{"compound": "CaSc2Te4 (calcium scandium telluride)", "space_group": "P2/m, no. 10", "method": "r2SCAN+rVV10 shifted to the HSE06 gap", "refractive index in the long-wavelength limit": 2.95, "high-frequency relative permittivity": 8.70, "real refractive index (589 nm)": 3.85, "zero-frequency electronic birefringence Δn(0)": 0.296, "birefringence at 589 nm": 0.984, "energy at which direct absorption first reaches 1 per micrometre [eV]": 1.78}
{"compound": "C16H24CoN2O14S2", "space_group": "P-1, no. 2", "method": "r2SCAN+rVV10", "distance between the nearest hydrogen and oxygen atoms [Å]": 0.98, "distance between the nearest hydrogen and carbon atoms [Å]": 1.08, "distance between the nearest nitrogen and oxygen atoms [Å]": 1.23, "distance between the nearest carbon and oxygen atoms [Å]": 1.25, "shortest C–C bond length [Å]": 1.38, "distance between the nearest carbon and sulfur atoms [Å]": 1.74}
{"compound": "Ag2ThCl6 (silver thorium chloride)", "space_group": "Pnnm, no. 58", "method": "r2SCAN+rVV10", "electric field gradient V_zz at Ag [×10²¹ V/m²]": -0.59, "η_Q(Ag)": 0.26, "electric field gradient V_zz at Th [×10²¹ V/m²]": -1.56, "η_Q(Th)": 0.47, "absolute value of the nuclear quadrupole coupling constant of thorium [MHz]": 118, "highest zero-field quadrupole resonance frequency of the Th nuclei [MHz]": 33.9}
{"compound": "Ca3MgGa", "space_group": "Cmcm", "method": "r²SCAN", "partial DOS of Ca 3d states at E_F per eV and Ca atom": 0.54, "partial DOS of Ga 4s states at E_F per eV and Ga atom": 0.015, "partial DOS of Ga 4p states at E_F per eV and Ga atom": 0.72}
{"compound": "Ba2Au3ZnGe4 (barium gold zinc germanide)", "space_group": "P-4m2, no. 115", "method": "r²SCAN", "average volume per atom [Å^3/atom]": 22.5}
{"compound": "Rb2LiNp2S6 (rubidium lithium neptunium sulfide)", "space_group": "C2/m, no. 12", "method": "r2SCAN+rVV10", "formation energy [eV atom⁻¹]": -1.61}
{"compound": "SrGa2Te4 (strontium gallium telluride)", "space_group": "I422, no. 97", "method": "r2SCAN+rVV10", "effective hole mass parallel to the ab plane [m₀]": 0.96, "hole mass parallel to the c-axis [m₀]": 0.19}
{"compound": "NaYTe4O10", "space_group": "P42/nbc, no. 133", "method": "r²SCAN", "mean atoms-in-molecules (AIM) charge on Na [e]": 0.88, "mean atoms-in-molecules (AIM) charge on Y [e]": 2.29, "mean atoms-in-molecules (AIM) charge on Te [e]": 2.38, "mean atoms-in-molecules (AIM) charge on O [e]": -1.27}
{"compound": "Tl2Hg2PdCl8", "space_group": "C2/m", "method": "r2SCAN+rVV10", "m* of holes at 3° from the a-axis [m₀]": 1.3, "effective mass of holes in the b direction [m₀]": 7.9, "m_h* (3° from c*) [m₀]": 9.3}
{"compound": "intermetallic Ag8AlSn2", "space_group": "P-1, no. 2", "method": "r²SCAN", "elastic stiffness C44 [GPa]": 21.7, "elastic stiffness C55 [GPa]": 27.4, "elastic stiffness C66 [GPa]": 21.0, "elastic stiffness C14 [GPa]": 0.6, "elastic stiffness C15 [GPa]": 11.5, "elastic stiffness C16 [GPa]": -9.5}
{"compound": "SrMgAmRuO6", "space_group": "Pc, no. 7", "method": "r²SCAN", "energy above the convex hull [meV per atom]": 20, "atomisation energy per atom [eV atom⁻¹]": 5.45, "D_calc [g cm⁻³]": 7.63, "formation enthalpy with spin-orbit coupling [eV atom⁻¹]": -2.552}
{"compound": "intermetallic Sc5Mg4Au", "space_group": "P4/mmm, no. 123", "method": "r²SCAN", "magnetisation μ_0M [T]": 0.015, "P(E_F) [%]": -1}
{"compound": "intermetallic Pd7In3", "space_group": "C2/m, no. 12", "method": "r²SCAN", "bulk modulus [GPa]": 153}
{"compound": "K2LiAgF6 (potassium lithium silver fluoride)", "space_group": "Fm-3m, no. 225", "method": "r²SCAN", "conduction-band density-of-states effective mass [m₀]": 4.9, "effective density of states in the conduction band at 300 K [per cm³]": 2.7e+20, "CB1–CB2 separation within the CBM spin channel [eV]": 0.09, "hole effective mass [m₀]": 3.0, "hole DOS effective mass [m₀]": 4.6, "valence band effective density of states N_v at 300 K [per cm³]": 2.5e+20}
{"compound": "ScCrPoO6", "space_group": "P-31c", "method": "r²SCAN", "magnitude of the Cr spin magnetic moment with spin-orbit coupling [μB]": 2.03}
{"compound": "intermetallic Pt2TiGa", "space_group": "I4/mmm, no. 139", "method": "r²SCAN", "distance between the nearest platinum and gallium atoms [Å]": 2.75, "distance between the nearest platinum and titanium atoms [Å]": 2.75}